formula; symmetry; theory; result
TaWSb; P4/nmm; r2SCAN; "crystal density 13.10 g cm⁻³; energy relative to competing phases 167 meV atom⁻¹; E_coh per atom 6.14 eV atom⁻¹; total density of states (TDOS) at EF 0.57 per eV per atom"
GaF2; Pnma; r2SCAN; magnetic moment 0.00 μB per atom